DFT results

Cr-Al compound Cr5Al [C2/m, no. 12]; PET-OMat-S (machine-learned potential); GH: 96.80 GPa; Hill-averaged Young's modulus: 240.4 GPa; Poisson's ratio (Voigt–Reuss–Hill average): 0.242; longitudinal acoustic velocity (polycrystalline average): 6.559 km s⁻¹; transverse acoustic velocity vT in polycrystalline form: 3.828 km s⁻¹; Debye temperature from elastic constants: 551.8 K
Fe-Co compound FeCo3 [P4/mmm, no. 123], using the FeRu3 cell parameters; DFT (r2SCAN); N(E) within ~0.4 eV of EF: 1.046 states/eV per atom; spin polarization P close to the Fermi level: -36.42 %; maximum local spin moment: 3.144 μ_B